Calculated properties

Compound & Space group & Theory & Energy of formation [eV/atom] & experimental value \\
\hline
URhB4 & Pbam & DFT-r2SCAN & -0.55 & - \\
La1 Mg1 Pt1 & P-62m, hexagonal & DFT-r2SCAN & -0.96 & - \\
Nb1 V1 W2 & Fm-3m, cubic & DFT-r2SCAN & -0.01 & - \\
O1 Sc2 Te2 & I4/mmm, tetragonal & r²SCAN+rVV10 & -2.07 & - \\
Ru5 Sc8 Si3 & Pm-3m, cubic & DFT-r2SCAN & -0.64 & - \\
SrEuSe2 & P-3m1 & DFT-r2SCAN & -2.25 & - \\
Hg4 Li3 Tb1 & Im-3m, cubic & DFT-r2SCAN & -0.35 & - \\
Au1 Rb2 Sn1 & Cmcm, orthorhombic & DFT-r2SCAN & -0.29 & - \\
Bi2 Ga1 Mn1 O6 & Pc, monoclinic & r²SCAN+U+rVV10 & -1.71 & - \\
Cu6 Ge1 Te2 & R-3m, rhombohedral & rev-vdW-DF2 & 0.02 & - \\
Ti3O & R-3c & DFT-r2SCAN & -1.52 & - \\
BaHPO4·H2O & P1, triclinic & r²SCAN+rVV10 & -2.14 & - \\
GaB4O6N & P63mc & DFT-r2SCAN & -2.29 & - \\
Ta2CoBe3 & P63/mmc & DFT-r2SCAN & -0.23 & - \\
GdCo3Ni2 & P6/mmm & DFT-r2SCAN & -0.13 & - \\
dilithium tungstate & I-4, tetragonal & DFT-r2SCAN & -2.37 & Li2WO4 (trigonal, R-3): formation enthalpy = -1604 kJ/mol \\
Fe3 O12 V5 & P1, triclinic & r²SCAN+U & -2.21 & - \\
Ag1 Bi1 La4 O4 & Cmmm, orthorhombic & DFT-PBE & -2.58 & - \\
Cd1 La1 Pt4 & Cmmm, orthorhombic & DFT-r2SCAN & -0.81 & - \\
Al3 Ni1 Pd2 Zr3 & P-62m, hexagonal & DFT-r2SCAN & -0.76 & - \\
Co1 Ni4 Th1 & P-6m2, hexagonal & DFT-r2SCAN & -0.26 & - \\
Li8AlSn & R-3m & DFT-r2SCAN & -0.23 & - \\
LuYAu & Pnma & DFT-r2SCAN & -0.72 & - \\
GaSCl & Pca21 & r²SCAN+rVV10 & -1.09 & - \\